DFT results

| crystal | space group | theory | result | experimental value |
|---|---|---|---|---|
| Na2UF6 | P321 | r2SCAN+U | density 5.79 g/cc | density 5.74 g/cm³ (β2, hexagonal, X-ray diffraction) |
| Zr₂TlN | P6₃/mmc, No. 194 | DFT-r2SCAN | density 9.40 g/cc; formation energy with respect to competing phases -27 meV/atom; cohesive energy E_c 5.68 eV atom⁻¹; D(E_F) 0.44 per eV per atom | density 9.6 g/cm³ (M2AX (211 MAX phase), theoretical density from lattice parameters) |
| RbNaTa₂O₆ | Pmm2, No. 25 | DFT-r2SCAN | ion-clamped dielectric constant 4.75; minimum optical vibrational frequency 49 cm⁻¹; maximum phonon frequency ω_max at Γ (with NAC) 897 cm⁻¹; vibrational frequency of sodium moving in phase with its own copies 122 cm⁻¹ | - |
| BaF₂ | P-62m, No. 189 | DFT-r2SCAN | net magnetic moment μ 0.00 μB per atom | - |